Computed values

At the PBE0 level, Te substituting for I in CsBa2PI2 [P-6m2] (1 in 8) shows a theoretical widest gap near the Fermi level of 1.815 eV, a theoretical gap between filled and empty levels of 0.000 eV, a net spin moment of the cell of 1 μB and a largest spin moment on one atom of 0.231 μB.
In the lab, In0.5Al0.5N (alloy, wurtzite, P63mc) shows an optical gap of 2.56 eV (film, sputtered on sapphire, degenerate n-type 10^20-10^21 cm-3, Burstein-Moss shifted). According to mBJ, a neutral aluminum vacancy (V$_\text{Al}$) in ordered In$_{0.5}$Al$_{0.5}$N [P3m1] (36 atoms per supercell) (remark: doubtful) has a theoretical widest gap near the Fermi level of 0.402 eV.
Experiment gives undoped SiO2 (phase not stated) a band gap of 9.0 eV (300 K). At the r2SCAN+rVV10 level, a neutral silicon vacancy (V$_\text{Si}$) in β-cristobalite silica [I-42d] (24 atoms per supercell) shows a theoretical widest gap near the Fermi level of 3.929 eV and a theoretical gap between filled and empty levels of 1.411 eV.
At the LAK level, a neutral magnesium vacancy (V$_\text{Mg}$) in ordered Mg$_{0.75}$Zn$_{0.25}$O [Pm-3m] (32 atoms per supercell) (remark: doubtful: the moment doesn't fit the electron count, so bands are partly filled on this k-mesh) shows a theoretical widest gap near the Fermi level of 3.465 eV and a theoretical gap between filled and empty levels of 0.000 eV.
When Hf0.5Ti0.5O2 (orthorhombic, Pbcn) is measured, the optical gap is 3.42 eV (film, as deposited, indirect allowed transition, XPS Hf:Ti 0.48:0.52, optical absorption). According to DFT-LDA, nitrogen on the oxygen site (N$_\text{O}$) (next to 1 Hf and 2 Ti) in ordered Hf$_{0.5}$Ti$_{0.5}$O$_2$ [I-4m2] (1 in every 20 substituted) (remark: doubtful) has a theoretical widest gap near the Fermi level of 1.193 eV.
At the HSE06+D3(BJ) level, a neutral phosphorus-on-arsenic antisite defect (P$_\text{As}$) in As1 Ga3 P2 [P-4m2] (24 atoms per supercell) shows a theoretical widest gap near the Fermi level of 2.130 eV and a theoretical gap between filled and empty levels of 2.130 eV.
According to PW91, ordered CdS$_{0.8}$Se$_{0.2}$ [Cm] has a theoretical widest gap near the Fermi level of 0.719 eV and a theoretical gap between filled and empty levels of 0.719 eV.
At the SCAN level, a neutral Se vacancy (next to 3 Sn) in SnPtS2Se2 [P3m1] (24-atom cell) shows a theoretical widest gap near the Fermi level of 0.933 eV and a theoretical gap between filled and empty levels of 0.933 eV.